First-principles data

Al2 Bi2 Cl8 Cu2 S3 in P63/m, sheet, 2-layer slab by HSE → calculated minimum vertical band gap 2.263 eV
diamond cubic Si in Fd-3m, (001) surface, 21.8 Å film, hydrogen-capped by DFT-LDA → calculated minimum vertical band gap 0.693 eV [measured: bulk Si (diamond, Fd-3m): smallest direct gap 3.35 eV (0 K, at zone centre)]
Nb1 O4 Ti1 in Pnc2, (010) slab, slab thickness = 9.3 Å by GGA-PBE (remark: doubtful: the gap is so narrow that the bands may be crossed or inverted) → calculated minimum vertical band gap 0.124 eV
Sb2 Te3 in Pnma by MS2 → calculated minimum vertical band gap 0.456 eV